Simulation summary

* SrCa3Pt2Pd (space group R-3m, #166), R-3m ordering, 50% unlike pairs: r2SCAN+SOC (remark: doubtful: it includes the strain energy of another functional's geometry) energy relative to the R3m order with 50% unlike pairs 0.269 meV/atom
* SrCa3MgIn3 (space group R-3m), R-3m order with 25% unlike pairs: HSE06 hybrid DFT (remark: doubtful: it includes the strain energy of another functional's geometry) energy relative to the R3m order with 50% unlike pairs 1.163 meV/atom